compound, space group, case, theory, Br–Al nearest-neighbour bond length for charge +1 [Å], magnitude of the Br displacement from its lattice site for defect charge +1 [Å]
Al₄Sb₃As, P4̄3m, "substitutional Br impurity at the As site, an ordered alloy", r2SCAN+rVV10, 2.68, 0.23